First-principles data

When the (221) surface of LiWRu2 (space group Fm-3m) is calculated with DFT (r2SCAN), the surface energy is 2.7 J/m².